fluorinated β-Ga2O3(010) with 11.6×10¹⁴ F/cm², ligand transfer F* + Al(CH3)3 → CH3* + AlF(CH3)2, which hands CH3 to a top Ga atom (originally bonded to 3 F and 2 O; already with 2 CH3 in place of as many F; already 2.8 Å from its original site), 1.37 nm² cell by RPBE//r2SCAN+rVV10 (remark: r2SCAN+rVV10 missed its lab check on barriers; a barrierless path may exist; a higher saddle may lie on the way; a lower path may exist; a surface atom is also pulled from its site; the surface is metastable, as it has a lower form) → activation barrier relative to the adsorbed state 1.24 eV, transition-state energy relative to the separated reactants 1.16 eV, barrier for the reverse step, starting from the adsorbed products 0.89 eV
SiO2 on the polar planes of SiC (4H polytype, model 4), C atom (bonded to 3 Si at 1.76 to 1.77 Å; 3.2 Å from the defect's centre; 1.5 Å into the 4H-SiC from the interface at the Si face (0001) of 4H-SiC) at a regular C-C bond with added H (charge -1; 0.5 Å into the 4H-SiC from the interface at the Si face (0001) of 4H-SiC) in a stack by HSE06 ΔSCF (remark: atoms' shifts narrowly missed their lab check; one small model of the interface; the named bond stays whole, and another breaks) → C 1s core-level shift relative to the same atom in the defect-free structure -3.17 eV
Ru_1 on Ag(111) by RPBE (remark: the same calculation in r2SCAN+rVV10 missed its lab check on barriers) → lowest hopping diffusion barrier 0.017 eV
dissociative attachment process e + OsOCl2 → O⁻ + OsCl2 in the gas phase by r2SCAN-D4//ωB97X-D3(BJ) (remark: not checked against measurements) → E_th (thermochemical, 0 K) 4.74 eV
OH-terminated bixbyite In2O3(111) with a bridging OH density of 3.4 nm⁻², surface O atom (bonded to In, and to Mo of the adsorbate; 0.8 Å above the adsorbate-free surface's top heavy atom) beside the adsorbed product of the step O-H* + MoO2Cl2 → O-MoO2Cl* + HCl, coverage 0.56 per nm² by PBEsol ΔSCF on r2SCAN+rVV10 geometries (remark: its lab check passed, but had no case like this; the product may have lower forms; less sure, as electrons probably drifted into a level that the hole pulls down) → O 1s core-level binding energy (CLBE, from the surface's pre-adsorption vacuum level, aligned to one measured peak) 535.98 eV, O 1s binding energy shift relative to the substrate peak 1.92 eV
CoSi2, open step edge parallel to [11-2] between (111) terraces, fluorite structure, unreconstructed, terrace ending in a whole Si-Co-Si layer, one layer high, from the vicinal (375) surface with terraces 9.4 Å wide, second lowest-energy edge termination in PBEsol at midway chemical potentials, whose least coordinated atom is Si with 5 neighbours, stoichiometric, for the Co atom with 6 neighbours within 2.76 Å by DFT-PBEsol → displacement u_⊥ from the bulk lattice site (normal to the vicinal plane, positive outwards) 0.00 Å, average bond length change relative to bulk -0.4 %, centre of gravity of the occupied d states referenced to the Fermi energy -1.97 eV
the aqueous cleavage of the Si-H bond of SiF3-H by OH⁻, 3 further explicit waters, etchant at 1 mol/L, associative path by r2SCAN-D4/SMD//B3LYP-D4 (remark: this method missed its lab check) → maximum Gibbs energy rise from the reactants or any minimum to a later transition state at 25 °C 78.0 kJ/mol, log10 of the Eyring rate constant per bond (s⁻¹) at 25 °C and 1 M etchant -0.9
amorphous MoO3 with 4.1 OH per nm² (a model of molybdenum's native oxide), ethanol adsorbed, 1.46 nm² cell by transition-state theory on ωB97M-V//r2SCAN+rVV10 (remark: not checked against measurements; one patch of a glass that a learned potential made) → E_a(molecular desorption, 250 °C) in the Arrhenius rate law 0.91 eV, common logarithm of k_des in s⁻¹ for the molecularly adsorbed species leaving intact at 150 °C 6.2, common logarithm of k_des in s⁻¹ for the molecularly adsorbed species leaving intact at 250 °C 8.3, common logarithm of k_des in s⁻¹ for the molecularly adsorbed species leaving intact at 350 °C 9.7, common logarithm of k_des in s⁻¹ for the molecularly adsorbed species leaving intact at 450 °C 10.7